{"compound": "Si", "system": "Zn-Fe pair (Zn_Si–Fe_i), charge 0, spin 2, about Cs symmetry, nucleus: Si with 3 Si at 2.34 to 2.35 Å, 1 Zn at 2.43 Å and 1 Fe at 2.74 Å, 2.74 Å from the atom with the most spin", "method": "PBEsol on HSE06 geometries", "net spin on the atom (in its Voronoi cell) [electrons]": 0.074}